the gas-phase reaction YCp3(NMe3) → YCp3 + NMe3 was studied in PBE0-D3(BJ) (remark: not checked against measurements), where its bond dissociation enthalpy at 298 K equals 52.3 kJ mol⁻¹ and its ΔS_rxn at 298 K and 1 bar equals 174 J/(mol K).

Within ωB97M-V//PBE0-D3(BJ), the gas-phase reaction Se(tBu)Cl → SeCl + tBu is found to have a bond dissociation enthalpy at 298 K of 246.0 kJ mol⁻¹, a Gibbs free energy of reaction at 298 K and 1 bar of 193 kJ mol⁻¹, a Gibbs free energy of reaction at 500 K and 1 bar of 156 kJ mol⁻¹ and a Gibbs free energy of reaction at 700 K and 1 bar of 120 kJ mol⁻¹.